DFT results

At the LDA level, the (010) surface of Cu2ZnSnSeTe3 (Cm) (8.5 Å film) shows an ionization potential of 4.78 eV.

At the TASK level, a (001)-oriented surface of orthorhombic ordered Cd0.5Hg0.5Te (Pnma) (6.0 Å thick) shows an ionization potential of 4.63 eV.

At the HISS level, a (010)-oriented surface of monoclinic Bi4Sc2Ba3 (C2/m) (9.9 Å thick) shows an ionization potential of 3.77 eV.

At the LDA level, the (11-20) surface of NaRhS2 (P-3m1) (7.2 Å film) shows an ionization potential of 4.82 eV.

According to BEEF-vdW, a (010)-oriented surface of orthorhombic GaNaO2 (Pna21) (10.8 Å thick) has an ionization potential of 6.02 eV.

According to vdW-DF2, a (10-10)-oriented surface of trigonal Mo2FeKO8 (P-3m1) (9.8 Å thick) (remark: doubtful) has an ionization potential of 5.95 eV.

At the r2SCAN level, a (100)-oriented surface of tetragonal SnGeSi4 (I-4m2) (6.0-Å-thick slab passivated with hydrogen) shows an ionization potential of 4.68 eV.

According to PBEsol, the (100) surface of MgZnSe2 (Pna21) (10.6 Å film) has an ionization potential of 5.98 eV.

At the HISS level, a (100)-oriented surface of tetragonal Sn2BeMgAs4 (I-4) (5.8 Å thick) shows an ionization potential of 5.22 eV.

According to HSE06, a (100)-oriented surface of tetragonal Ga2In3As2Sb3 (I-4m2) (4.4 Å thick) has an ionization potential of 4.98 eV.

According to optB86b-vdW, a (11-20)-oriented surface of hexagonal Cu2Ca2PAs (P-6m2) (4.1 Å thick) has an ionization potential of 4.01 eV.

At the HISS level, a Te_Se⁰ center (site 2 of 4) in a sheet of PtHf2Se4Te2 (cell size N_atoms = 27) (remark: doubtful) shows an ionization potential of 5.44 eV.